{"formula": "1T-germanium(II) iodide", "xc": "PBEsol, with HSE06's band energies", "weighted hole mobility, the mobility times the density-of-states mass to the power 3/2 [cm²/(V s)]": 19, "hole mobility in the basal plane, where the crystal is tetragonal, trigonal or hexagonal [cm²/(V s)]": 10}
{"formula": "cadmium silicon diphosphide", "sg": "I-42d, tetragonal", "xc": "PBEsol, with HSE06's band energies", "weighted hole mobility, the mobility times the density-of-states mass to the power 3/2 [cm²/(V s)]": 88, "hole mobility in the basal plane, where the crystal is tetragonal, trigonal or hexagonal [cm²/(V s)]": 250}
{"formula": "ilmenite-type magnesium titanium trioxide", "xc": "PBEsol, with HSE06's band energies", "weighted hole mobility, the mobility times the density-of-states mass to the power 3/2 [cm²/(V s)]": 120, "hole mobility in the basal plane, where the crystal is tetragonal, trigonal or hexagonal [cm²/(V s)]": 3}
{"formula": "silver gallium aluminum oxide Ag2GaAlO4", "sg": "P-3m1, trigonal", "xc": "PBEsol, with HSE06's band energies", "weighted hole mobility, the mobility times the density-of-states mass to the power 3/2 [cm²/(V s)]": 380, "hole mobility in the basal plane, where the crystal is tetragonal, trigonal or hexagonal [cm²/(V s)]": 11}